crystal  functional  size of the barrier's strain [%]
GaInAs2 on InAs at −0.5% strain, cation first  PBEsol  3.12
cation-first AlSb/Ga3InAs2Sb2 interface with Ga3InAs2Sb2 under +0% strain  PBEsol  2.72
cation-first InP/GaInAs2 interface with GaInAs2 under +0% strain  PBEsol  0.0766
cation-first GaInSb2/In2PAs interface with In2PAs under +0.9% strain  PBEsol  4.42
cation-first Al4PSb3/GaSb interface with GaSb under +0% strain  PBEsol  2.10
AlSb on Ga3InSb4 at +0.9% strain, cation first  PBEsol  1.81
cation-first AlInP2/GaAs interface with GaAs under −1% strain  PBEsol  1.24
Ge on Ge at +1% strain, with As–Ga pairs  PBEsol  1.00